Computed values

Formula; System; Theory; Remark; Reaction energy (from the separated reactants to the adsorbed products, with the surface annealed) [eV]
bare Mo(110) slab; "reaction Ru(dmpd)2 → C14H21Ru* + H* (by C-H scission; Ru(dmpd)2 = bis(2,4-dimethylpentadienyl)ruthenium), slab cell with a surface area of 1.12 nm²"; optB88-vdW//r2SCAN+rVV10; not checked against measurements; -5.11